r2SCAN+U run on perovskite LaNiO₃ (R3̄c, #167) finished: (s11 + s12) at T = 0 K = 3.38 1/TPa, S13 at 0 K = -1.29 1/TPa, S33 at 0 K = 4.39 1/TPa
r²SCAN run on brookite titanium dioxide finished: S11 at 0 K = 4.94 1/TPa, S22 at 0 K = 5.31 1/TPa, S33 at 0 K = 4.66 1/TPa, S12 at 0 K = -2.11 1/TPa, S13 at 0 K = -1.27 1/TPa, S23 at 0 K = -1.70 1/TPa
r2SCAN+U run on Ga₄V₂O₉ (P3̄c1, #165) finished: (s11 + s12) at T = 0 K = 2.25 1/TPa, S13 at 0 K = -0.93 1/TPa, S33 at 0 K = 3.66 1/TPa
r²SCAN run on HfMn₆Ge₆ (P6/mmm, #191) finished: (s11 + s12) at T = 0 K = 3.11 1/TPa, S13 at 0 K = -0.57 1/TPa, S33 at 0 K = 3.33 1/TPa
r²SCAN run on ordered TiGe₀.₅Si₁.₅ (C222₁, #20) finished: S11 at 0 K = 3.56 1/TPa, S22 at 0 K = 3.39 1/TPa, S33 at 0 K = 2.80 1/TPa, S12 at 0 K = -0.16 1/TPa, S13 at 0 K = -0.79 1/TPa, S23 at 0 K = -0.22 1/TPa
r²SCAN run on ordered Sn₀.₈₇₅Ge₀.₁₂₅O₂ (Immm, #71) finished: S11 at 0 K = 2.87 1/TPa, S22 at 0 K = 2.74 1/TPa, S33 at 0 K = 2.98 1/TPa, S12 at 0 K = 0.34 1/TPa, S13 at 0 K = -1.14 1/TPa, S23 at 0 K = -0.98 1/TPa
r²SCAN run on CaFe2O4-type strontium yttrium oxide finished: S11 at 0 K = 6.79 1/TPa, S22 at 0 K = 4.36 1/TPa, S33 at 0 K = 5.29 1/TPa, S12 at 0 K = -1.32 1/TPa, S13 at 0 K = -1.34 1/TPa, S23 at 0 K = -1.27 1/TPa
r²SCAN run on AgCd2GaS4 (Pmn21) finished: S11 at 0 K = 19.0 1/TPa, S22 at 0 K = 19.1 1/TPa, S33 at 0 K = 13.7 1/TPa, S12 at 0 K = -8.92 1/TPa, S13 at 0 K = -4.41 1/TPa, S23 at 0 K = -4.46 1/TPa